DFT results

Within r²SCAN, the (100) Pt2FeTi surface (space group I4/mmm) (3.8 Å thick) (remark: doubtful) is found to have a mean distance to the nearest neighbour of 2.661 Å, a distance between the film's outermost nuclei of 1.878 Å and a shortest distance between two atoms of 2.661 Å. the (100) MgBa5 surface (space group C2/m) (6.8 Å thick) was studied in r²SCAN, where its mean distance to the nearest neighbour equals 3.831 Å, its distance between the film's outermost nuclei equals 4.132 Å and its shortest distance between two atoms equals 3.699 Å. Within HSE06, the (010) BiLuO4 surface (space group C2/c) (10.9 Å thick) is found to have a mean distance to the nearest neighbour of 2.036 Å, a distance between the film's outermost nuclei of 10.32 Å and a shortest distance between two atoms of 1.986 Å. Within HSE06, the (100) InLaOSe2 surface (space group P4/nmm) (6.1 Å thick) is found to have a mean distance to the nearest neighbour of 2.438 Å, a distance between the film's outermost nuclei of 4.566 Å and a shortest distance between two atoms of 2.236 Å. Within HSE06, the (001) surface of KNaZnO2 (space group C2/c) (8.9 Å film) is found to have a mean distance to the nearest neighbour of 2.121 Å, a distance between the film's outermost nuclei of 7.309 Å and a shortest distance between two atoms of 1.813 Å. Within r²SCAN, the (100) ZnMg2N2 surface (space group C2/m) (13.9 Å thick) is found to have a mean distance to the nearest neighbour of 1.941 Å, a distance between the film's outermost nuclei of 13.09 Å and a shortest distance between two atoms of 1.794 Å. Within r²SCAN, the (001) AuLa surface (space group Pnma) (11.8 Å thick) is found to have a mean distance to the nearest neighbour of 3.044 Å, a distance between the film's outermost nuclei of 10.57 Å and a shortest distance between two atoms of 2.967 Å. the (10-10) NbLi2F6 surface (space group P-31m) (17.1 Å thick) was studied in r²SCAN, where its mean distance to the nearest neighbour equals 1.960 Å, its distance between the film's outermost nuclei equals 15.51 Å and its shortest distance between two atoms equals 1.853 Å. Within r²SCAN, the (11-20) Ti4C3O surface (space group R-3m) (4.6 Å thick) is found to have a mean distance to the nearest neighbour of 2.061 Å, a distance between the film's outermost nuclei of 3.136 Å and a shortest distance between two atoms of 2.004 Å. Within r²SCAN, the (010) surface of W3Mo2Ni (space group Amm2) (8.1 Å film) is found to have a mean distance to the nearest neighbour of 2.525 Å, a distance between the film's outermost nuclei of 6.244 Å and a shortest distance between two atoms of 2.413 Å. A sheet of CrMn3Te8 (space group R-3m) (2 layers) was studied in rVV10, where its mean distance to the nearest neighbour equals 2.706 Å, its height between the outermost atoms equals 9.720 Å and its mean spacing of the layers equals 6.525 Å. The (001) surface of ZrB12 (space group Fm-3m) (3.7 Å film) was studied in r²SCAN, where its mean distance to the nearest neighbour equals 1.742 Å, its distance between the film's outermost nuclei equals 2.465 Å and its shortest distance between two atoms equals 1.647 Å. Within r²SCAN, the (110) surface of La4AgAl (space group P4/mmm) (10.9 Å film) is found to have a mean distance to the nearest neighbour of 3.203 Å, a distance between the film's outermost nuclei of 8.500 Å and a shortest distance between two atoms of 3.153 Å. The (0001) surface of AsTe2 (space group P-3m1) (10.9 Å film) was studied in PBEsol, where its mean distance to the nearest neighbour equals 2.889 Å, its distance between the film's outermost nuclei equals 8.781 Å and its shortest distance between two atoms equals 2.877 Å. Within r²SCAN, the (110) surface of Ti3RhZn2 (space group P4mm) (8.8 Å film) is found to have a mean distance to the nearest neighbour of 2.594 Å, a distance between the film's outermost nuclei of 7.256 Å and a shortest distance between two atoms of 2.477 Å. Within HSE06+D3, an ultrathin sheet of CuI (space group P-3m1) (thickness of 3 layers) is found to have a mean distance to the nearest neighbour of 2.624 Å, a height between the outermost atoms of 18.40 Å and a mean spacing of the layers of 7.319 Å. Within r²SCAN, the (001) Ag4Pt7 surface (space group C2/m) (13.4 Å thick) is found to have a mean distance to the nearest neighbour of 2.704 Å, a distance between the film's outermost nuclei of 12.74 Å and a shortest distance between two atoms of 2.652 Å. the (100) Pt3Rh surface (space group I4/mmm) (5.8 Å thick) was studied in r²SCAN, where its mean distance to the nearest neighbour equals 2.705 Å, its distance between the film's outermost nuclei equals 3.804 Å and its shortest distance between two atoms equals 2.695 Å. Within HSE06, the (100) BiScS3 surface (space group P21/m) (6.1 Å thick) is found to have a mean distance to the nearest neighbour of 2.542 Å, a distance between the film's outermost nuclei of 3.951 Å and a shortest distance between two atoms of 2.453 Å. the (110) GaCuHfSc surface (space group F-43m) (4.6 Å thick) was studied in r²SCAN, where its mean distance to the nearest neighbour equals 2.676 Å, its distance between the film's outermost nuclei equals 2.953 Å and its shortest distance between two atoms equals 2.624 Å. the (100) GaPt2Zr2 surface (space group C2/c) (4.4 Å thick) was studied in r²SCAN, where its mean distance to the nearest neighbour equals 2.537 Å, its distance between the film's outermost nuclei equals 2.621 Å and its shortest distance between two atoms equals 2.518 Å. The (101) surface of Sc5Ag4Zn (space group P4/mmm) (13.2 Å film) was studied in r²SCAN, where its mean distance to the nearest neighbour equals 2.867 Å, its distance between the film's outermost nuclei equals 12.54 Å and its shortest distance between two atoms equals 2.767 Å. Within r²SCAN, the (101) Cu5AgPt4 surface (space group P4/mmm) (8.1 Å thick) is found to have a mean distance to the nearest neighbour of 2.551 Å, a distance between the film's outermost nuclei of 7.426 Å and a shortest distance between two atoms of 2.448 Å. Within r²SCAN, the (11-20) BiYLaTe surface (space group R3m) (4.5 Å thick) is found to have a mean distance to the nearest neighbour of 3.023 Å, a distance between the film's outermost nuclei of 2.923 Å and a shortest distance between two atoms of 2.971 Å.